## BaLa$_2$S$_4$ in I$\bar{4}$2d
HSE06, on the structure from r2SCAN+rVV10 results
high-frequency dielectric constant (HSE06): 6.28

## Li5NCl2 in R-3m
HSE06, on the structure from r2SCAN results
high-frequency dielectric constant (HSE06): 3.31

## ZnGa$_2$GeN$_4$ in I$\bar{4}$
HSE06, on the structure from r2SCANh results
high-frequency dielectric constant (HSE06): 5.19

## Na$_2$Li$_3$(N$_3$)$_5$ in C2/m
HSE06, on the structure from r2SCAN results
high-frequency dielectric constant (HSE06): 2.56